Simulation summary

Si–C bond cleavage by HF in the low-k organosilicate cluster model SiF3-CH3 in aqueous solution, 1 further explicit water, etchant at 1 mol/L, associative path | DLPNO-CCSD(T)/CBS//B3LYP-D4 plus ωB97M-V/SMD solvation (remark: this method missed its lab check) | Gibbs free energy of association of the separated reactants into the reactant complex at 25 °C 28.2 kJ/mol | ΔG(separated reactants → intermediate adduct) at 25 °C 58.7 kJ/mol | Gibbs energy of the second transition state relative to the separated reactants (Si-O forms, Si-C breaks and H transfer, 25 °C) 157.6 kJ/mol | free energy of the product complex with respect to the isolated reactants at 25 °C -58.9 kJ/mol